{"formula": "Al2Nb4MoW5", "sg": "Cm", "xc": "HSEsol", "calculated energy gap [eV]": 0.0}